Calculated properties

Compound	Symmetry	Case	Method	Volume change [%]
ZrTiSi2	Pmm2, No. 25	under 5 GPa	PBE	-4.116
HfRhGe	P-62m, No. 189	under 2 GPa	r2SCAN	-1.003
HfNi2Si2	I4/mmm, No. 139	under 6 GPa	PBE	-3.153
Ni3Ag3Sn2	P4mm	at 2 GPa	PBEsol	-1.455
KAgBr2	P-3m1, No. 164	under 3 GPa	r2SCAN	-8.422
Na6GeS	P-6m2	at 2 GPa	PBEsol	-8.050
Pt2Au2CdGe	P-6m2, No. 187	under 4.5 GPa	PBE	-2.953
HfZrN2	P4/mmm	at 9 GPa	PBEsol	-2.968
alpha-Ga2O3	R-3c, No. 167	under 3 GPa	PBE	-1.450
K2NiF4-type Ca2GeO4	I4/mmm, No. 139	under 5 GPa	PBEsol	-3.121
Mg3PSb	P3m1, No. 156	under 2 GPa	PBEsol	-3.514
rutile-type TaO2	-	under 6 GPa	PBEsol	-2.067